Calculated properties

| compound | space group | system | functional | substitution energy [eV] |
|---|---|---|---|---|
| scandium(III) selenide | R-3m | substitutional Br impurity at the Se site (Br_Se) (6-fold site), 1 in 21 | PET-MAD-S 1.6+D3(BJ) (machine-learned potential) | 0.37 |